hybrid DFT (HSE06) gives TlRe₃S₄Cl₂ (space group #2) a calculated minimum direct band gap of 2.61 eV, a calculated band-gap energy (incl. SOC) of 2.39 eV and a calculated SOC-corrected minimum direct gap of 2.49 eV.
hybrid DFT (HSE06) predicts that rubidium hexafluorouranate(IV) (Rb₂UF₆) (space group #63) has a calculated minimum direct band gap of 3.43 eV.
DFT (r2SCAN) predicts that PbCuAs2O7 (space group P21/c) has a calculated minimum direct band gap of 1.83 eV and a calculated band-gap energy (incl. SOC) of 1.76 eV.
hybrid DFT (HSE06) predicts that Cs₃TlTh₂Te₆ (space group #12) has a calculated minimum direct band gap of 1.57 eV, a calculated band-gap energy (incl. SOC) of 1.24 eV and a calculated SOC-corrected minimum direct gap of 1.46 eV.
hybrid DFT (HSE06) predicts that Ag₄SnSe₄ (space group #63) has a calculated minimum direct band gap of 0.10 eV, a calculated band-gap energy (incl. SOC) of 0.05 eV and a calculated SOC-corrected minimum direct gap of 0.05 eV.
hybrid DFT (HSE06) gives ordered Mg₀.₂Cd₀.₈Se (space group #82) a calculated minimum direct band gap of 1.94 eV, a calculated band-gap energy (incl. SOC) of 1.80 eV and a calculated SOC-corrected minimum direct gap of 1.80 eV.
DFT (r2SCAN) gives Sr2Ca2IrO6 (space group C2) a calculated minimum direct band gap of 0.06 eV.
DFT (r2SCAN) predicts that K₂LiPaO₄ (space group #10) has a calculated minimum direct band gap of 3.46 eV and a calculated band-gap energy (incl. SOC) of 3.25 eV.